DFT results

At the r2SCAN+rVV10 level, C12H8N4Nd2O14 (space group C2/c) shows a bulk over shear modulus of 1.97, a longitudinal sound speed of 4.24 km/s, a transverse sound speed of 2.33 km/s, a mean sound speed of 2.60 km/s, a Debye temperature of 343 K and a minimum lattice thermal conductivity of 0.97 W/(m K).

According to r2SCAN+rVV10, Cs6 Po2 Se1 (space group Immm) has a volume of 56.8 Å³ per atom.